crystal & symmetry & system & method & remark & result \\
\hline
GaIn$_{2}$N$_{3}$ & P31m & neutral Ga-site vacancy, periodic cell with 36 atoms & SCAN0 & - & calculated widest gap near the Fermi level 1.632 eV; calculated gap between filled and empty levels 1.632 eV; net spin moment of the cell 3 μB; largest spin moment on one atom 0.627 μB \\
(110)-oriented AgNaC$_{2}$ surface & P4/mmm & slab thickness = 15.8 Å & hybrid DFT (HSE06) & - & surface energy 0.15 J/m² \\
Ta3MoC2 & P3m1 & - & DFT (r2SCAN) & - & lattice constant a 3.103 Å; lattice constant c 9.711 Å \\
Bi$_{2}$PtNiO$_{8}$ & P2/m & Zr replacing Bi, substitution level 1/4 & DFT-PBEsol & doubtful: the cells may be in different spin or electronic states, so their differences needn't come from the stated change & density of states within about 0.4 eV of the Fermi level 0.379 states/eV per atom; spin polarisation near the Fermi level -1.07 %; net spin moment of the cell 1.29 μB; largest spin moment on one atom 0.720 μB \\
VKCl$_{6}$ & F$\bar{4}$3m & - & DFT-PBEsol & - & formation energy -1.30 eV per atom \\
(100)-oriented TaFr$_{2}$OCl$_{5}$ surface & I4mm & slab thickness = 10.6 Å & SOGGA & doubtful: it includes the strain energy of another functional's geometry & surface energy 0.08 J/m² \\
(10$\bar{1}$0)-oriented La$_{2}$BaSe$_{3}$ surface & P$\bar{3}$m1 & slab thickness = 3.8 Å & PET-MAD-S 1.6 (machine-learned potential) & - & surface energy 1.04 J/m² \\
BaAu3Ge & I4mm & - & DFT-PBEsol & - & density of states within about 0.2 eV of the Fermi level 0.403 states/eV per atom \\
Pt$_{2}$Sn$_{2}$TiSe$_{10}$ & C2/m & nanosheet, 1 monolayer & HSE06+D3(BJ) & - & electron affinity 5.21 eV \\
Au$_{2}$RbPSe$_{4}$ & I222 & - & hybrid DFT (HSE06) & - & lattice constant a 6.437 Å; lattice constant b 8.527 Å; lattice constant c 9.014 Å; density 5.546 g/cm³; mean distance to the nearest neighbour 2.464 Å; shortest distance between two atoms 2.233 Å \\
(010)-oriented Hg$_{4}$CdSeTe$_{4}$ surface & Imm2 & slab thickness = 9.1 Å & TM & - & ionization energy 5.07 eV \\
(11$\bar{2}$0)-oriented MgLiH$_{3}$ surface & R$\bar{3}$ & slab thickness = 9.9 Å & LAK & - & calculated smallest direct gap 4.231 eV \\
ZnNi$_{3}$ & Pm$\bar{3}$m & - & DFT-PBEsol & - & lattice constant a 3.523 Å; density 9.173 g/cm³; mean distance to the nearest neighbour 2.491 Å; mean distance from Zn to its 12 nearest neighbours 2.491 Å \\
Hf3Zr3RhSb2 & P31m & Ta substituting for Hf, 1 in 9 & DFT-PBEsol & - & substitution energy 0.69 eV \\
Co$_{4}$NbZr & F$\bar{4}$3m & W replacing Zr, substitution level 1/4 & hybrid DFT (HSE06) & doubtful: it includes the strain energy of another functional's geometry & substitution energy 0.27 eV \\
(010)-oriented FeNb$_{8}$ surface & Fmmm & slab thickness = 9.7 Å & hybrid DFT (HSE06) & - & work function 3.91 eV \\